{"compound": "N on O's site in amorphous InGaZnO4", "system": "at an O site originally bonded to Ga at 1.85 Å, Ga at 1.86 Å, Zn at 2.11 Å", "method": "r2SCAN", "remark": "a learned potential made the glass; not checked against measurements, and a related check on crystals missed; a single hole may be bound too weakly; one site in one model; includes a lasting rearrangement of the glass", "donor ionization energy (1+/0) [eV]": 0.69, "(1+/0) charge transition level above the VBM [eV]": 0.57}